First-principles data

| compound | case | method | remark | ¹⁷O quadrupolar coupling constant C_Q [MHz] | EFG asymmetry parameter η |
|---|---|---|---|---|---|
| underdense amorphous InGaZnO4 of density 5.53 g/cm³ | O atom (bonded to 3 In and 1 Zn; 3.81 Å from the defect) at an O vacancy holding one H (charge -1; as H on metal; the missing O was bonded to 4 In; nearest metals In at 1.9 Å, In at 2.0 Å, In at 2.5 Å, In at 2.7 Å and Ga at 3.6 Å) | r2SCAN meta-GGA | such values missed their lab check; a learned potential made the glass; metals trap two of the electrons, and in HSE06 such forms are almost never as stable as charge +1; includes a lasting rearrangement of the glass | 1.05 | 0.46 |